rev-vdW-DF2 gives WSe$_2$ (6 layers) in stacking configuration AbA→BcB→CaC→AbA→CaC→AbA (sites labeled bottom to top, uppercase for anions and lowercase for cations) (remark: not checked against measurements; sensitive to the choice of valence shells) an out-of-plane distance between the interfacial atomic planes of layers 1 and 2 from the bottom of 3.182 Å, an out-of-plane distance between the interfacial atomic planes of layers 2 and 3 from the bottom of 3.183 Å, an out-of-plane distance between the interfacial atomic planes of layers 3 and 4 from the bottom of 3.184 Å, an out-of-plane distance between the interfacial atomic planes of layers 4 and 5 from the bottom of 3.183 Å and an out-of-plane distance between the interfacial atomic planes of layers 5 and 6 from the bottom of 3.183 Å.
optB86b-vdW predicts that a 4-layer GaS stack in AbbA BccB CbbC AccA stacking order (sites labeled bottom to top, uppercase for anions and lowercase for cations) (remark: not checked against measurements) has an out-of-plane distance between the interfacial atomic planes of layers 1 and 2 from the bottom of 3.123 Å, an out-of-plane distance between the interfacial atomic planes of layers 2 and 3 from the bottom of 3.140 Å and an out-of-plane distance between the interfacial atomic planes of layers 3 and 4 from the bottom of 3.123 Å.